Simulation summary

## Ag3BO3 (R32)
r²SCAN results
density: 6.79 g/cm³

## zinc cobalt fluoride (ZnCoF6) (P-31c)
r2SCAN+U results
electron density of states mass: 15 m_e
effective density of conduction states at 300 K: 1.4e+21 per cm³
distance to the next conduction band of its spin: 0.00 eV
hole mass: 14 m_e
hole density of states mass: 12 m_e
effective density of valence states at 300 K: 1.1e+21 per cm³

## Y-Co compound Y13Co2 (P-1)
r²SCAN results
nearest neighbours (Y–Co): 2.64 Å
nearest neighbours (Y–Y): 3.57 Å

## calcium nickel manganese oxide (Ca3NiMnO6) (R-3c)
r2SCAN+U results
field gradient Vzz (O): -4.76 ×10²¹ V/m²
field gradient's asymmetry (O): 0.87
quadrupole coupling size (O): 2.94 MHz
highest NQR line (O): 0.796 MHz